DFT results

* rhombohedral boron monophosphide in R-3m: PBE cell parameter a 3.221 Å, cell parameter along the c axis 15.78 Å, density 2.936 g/cm3, ⟨d_NN⟩ 1.870 Å, minimum nearest-neighbour distance 1.775 Å; vs lab value: BP (cubic, F-43m): density 2.97 g/cm³ (theoretical density)
* α-titanium aluminium carbide 312, Ti-site Zr (Zr_Ti) (3-fold site), 1-in-24 replacement: r²SCAN cell parameter a 3.081 Å, cell parameter along the c axis 18.69 Å, ⟨d⟩ from the doped site to its 3 NNs 2.197 Å, volume change per atom 1.121 %
* orthorhombic elemental ruthenium in Cmcm: PBE cell parameter a 2.721 Å, lattice parameter b 4.713 Å, cell parameter along the c axis 4.291 Å, density 12.20 g/cm3, ⟨d_NN⟩ 2.658 Å, average distance from Ru to its 12 nearest neighbors 2.690 Å; vs lab value: Ru (hexagonal close packed, P63/mmc): density 12.2 g/cm³
* trigonal MoSSe in P3m1, Mo-site Sb (Sb_Mo) (site 4 of 4), dopant: Sb, 8.33%: PBE+D3(BJ) cell parameter a 3.251 Å, cell parameter along the c axis 24.71 Å, ⟨d⟩ from the doped site to its 6 NNs 2.646 Å, volume change per atom 2.227 %
* rhombohedral elemental silicon in R-3m, biaxially strained by -2% in the (111) plane: PBEsol cell parameter a 3.766 Å, cell parameter along the c axis 9.506 Å
* cubic yttrium indium nitride Y3InN4 in Pm-3m: r²SCAN cell parameter a 4.851 Å, density 6.367 g/cm3, ⟨d_NN⟩ 2.425 Å, average distance from N to its 6 nearest neighbors 2.425 Å
* R8 germanium: PBEsol cell parameter a 9.847 Å, cell parameter along the c axis 5.859 Å
* WTiS2Se2 in Cm: PBE+D3(BJ) cell parameter a 12.21 Å, lattice parameter b 3.274 Å, cell parameter along the c axis 5.762 Å, density 6.646 g/cm3, ⟨d_NN⟩ 2.443 Å, angle between the a and c axes of the conventional cell 100.1 deg